Si, Hf at an interstitial site, charge +1, spin 3/2, about Td symmetry, nucleus: Si with 4 Si at 2.32 to 2.46 Å and 1 Hf at 2.52 Å, 2.52 Å from the atom with the most spin, mean of 4 alike | HSE | net spin on the atom (in its Voronoi cell): 0.077 electrons | net s spin on the atom (in its PAW sphere): 0.002 electrons | net p spin on the atom (in its PAW sphere): -0.006 electrons | net d spin on the atom (in its PAW sphere): 0.017 electrons
amorphous In-Ga oxide (In:Ga = 1:5), O atom (bonded to 2 In and 2 Ga; 3.18 Å from the defect) at an O vacancy (charge +2; the missing O was bonded to 3 Ga; nearest metals Ga at 1.7 Å, Ga at 2.1 Å, Ga at 2.2 Å, Ga at 2.4 Å and Ga at 3.2 Å) | r²SCAN (remark: not checked against measurements; a learned potential made the glass; without the cell's charged background, about 0.2 eV higher per unit of positive charge; with the core hole its sign may differ) | initial-state O 1s binding-energy shift (relative to its element's mean in the defect-free film): 0.27 eV | initial-state O 1s binding-energy shift (relative to the same atom without the defect): 0.18 eV
gas-phase reaction Hf(nPr)4 → HfH(nPr)3 + propene | PBE0-D3(BJ) (remark: not checked against measurements; the saddle lies below the separated products) | activation enthalpy at 298 K (one step): 114.4 kJ/mol | activation entropy at 298 K and 1 bar (one step): -25 J/(mol K)
Al substituting for Ti at the coincidence interface of C54 TiSi2(001) with Si-terminated 3C-SiC(111), substituting for Ti 1.2 Å from the interface plane, one solute atom per 0.59 nm², matched at 3:7 surface cells, rotated by 10.7°, SiC strained by 1.6% and 1%, with a the shortest axis and c the longest | r²SCAN (remark: not checked against measurements; an idealized interface, with no sites tried inside the SiC) | segregation energy from a substitutional site in bulk TiSi2 (negative if bound): -1.27 eV
TaN (#187), vacancy-mediated migration of Si, on Ta's site, paired with a vacancy of Ta | PBEsol on r²SCAN geometries (remark: not checked against measurements; a structure wasn't relaxed in its final electronic state) | solute-vacancy binding energy (positive if they attract): 0.92 eV
α-GeTe (#160), substitutional B on the Te site | DD-RSH-CAM | distance from the B atom to its nearest neighbour, Ge (charge -3): 2.23 Å | displacement of the B atom from the lattice site (charge -3): 0.18 Å
gaseous CuFCl, name: chlorofluorocopper | ωB97M-V//ωB97X-D3(BJ) | Cl 3p share of the orbital emptied by vertical ionization: 91 % | Cu 3d share of the orbital emptied by vertical ionization: 6 % | root-mean-square radius of the orbital emptied by vertical ionization: 1.3 Å
splitting of the Ge–H bond in GeH(GeH3)2–H (a cluster mimicking Ge) by molecular water under aqueous conditions, 1 further explicit water, in pure water, direct path with no adduct | PBE0-D3(BJ)/SMD//B3LYP-D4 (remark: this method missed its lab check) | Gibbs energy of the reactant complex relative to the separated reactants (25 °C): 16.4 kJ/mol | Gibbs energy of the transition state relative to the separated reactants (Ge-O forms, Ge-H breaks and H transfer, 25 °C): 205.3 kJ/mol | Gibbs energy of the product complex relative to the separated reactants (25 °C): 27.2 kJ/mol
gas-phase dissociative electron attachment e⁻ + GeCl3(OEt) → GeCl2(OEt)⁻ + Cl | PBE0-D3(BJ)//ωB97X-D3(BJ) (remark: not checked against measurements) | thermochemical threshold energy at 0 K: 0.42 eV
Mg2Rh (I4/mmm), r2SCAN structure | HSE | mean Fermi velocity: 9.74 ×10⁵ m/s
gaseous MoCl2(PMe3)⁻, sextet, anion of: dichloro(trimethylphosphine)molybdenum | ωB97X-D3(BJ) (remark: a ground state's spin is unsure) | Hirshfeld charge on the Mo atom: -0.01 e | Hirshfeld charge on each Cl atom: -0.49 e | Hirshfeld charge on the trimethylphosphine ligand: -0.02 e | Hirshfeld spin population on the Mo atom: 4.35 | lowest Hirshfeld spin population on one Cl atom: 0.14 | highest Hirshfeld spin population on one Cl atom: 0.15
Ir (Fm-3m), interstitial Ir at the 1/2⟨110⟩ 60° dislocation, Burgers vector 1/2⟨110⟩, line along ⟨110⟩, glide plane (111), one defect per 8.1 Å of line | r²SCAN on PBEsol geometries (remark: this method missed its lab check in other metals; may not be converged with the cell's size) | binding energy to the dislocation (positive if they attract): 7.75 eV
beta-Si3N4, substitutional As on the N site, on the N site with 3 Si neighbours at a mean 1.74 Å, net spin 1 μB at charge -3 and 0 μB at charge -4 | HISS (remark: it has rearranged away from the named sites; one charge is never the lowest (negative U); an unsure charge correction; this method missed its lab check) | transition level above valence band (-3/-4): 5.59 eV | transition level below conduction band (-3/-4): 1.03 eV
the 180° domain wall on (10-10) in wurtzite Al0.667Mg0.167Si0.167N, the zigzag inversion boundary IDB*, one random arrangement of 216 sites | r²SCAN+rVV10 | mean bond length of Al (inside a domain): 1.895 Å | mean bond length of Mg (inside a domain): 2.029 Å | mean bond length of Si (inside a domain): 1.782 Å | mean bond length of Al (at the wall): 1.888 Å | mean bond length of Mg (at the wall): 2.030 Å | mean bond length of Si (at the wall): 1.771 Å
W(NtBu)2(NMe2)2 adsorbed on hydroxylated monoclinic HfO2(-111), with 2.3 terminal OH, 2.3 bridging OH and 2.3 H2O per nm², coverage 0.57 per nm², intact | HSE06-D3//r²SCAN+rVV10 (remark: not checked against measurements) | adsorption energy (negative if bound): -1.29 eV
H2 on the (0001) surface of ruthenium precovered with 6.9 CH3 species per nm², 1.02 nm² cell | optB88-vdW//rev-vdW-DF2 (remark: the same calculation in rev-vdW-DF2 missed its lab check on clean surfaces) | adsorption energy (negative if bound): -0.36 eV